First-principles data

## Hf2WSe4Te2 (P3m1)
rVV10 results
frequency of the lowest Γ-point optical mode (negative values denote imaginary frequencies): 18.83 1/cm

## PdAu4Sn (C2/m), +2.25% biaxial strain in the (010) plane, other dimensions held
DFT (r2SCAN) results
frequency of the lowest Γ-point optical mode (negative values denote imaginary frequencies): 17.09 1/cm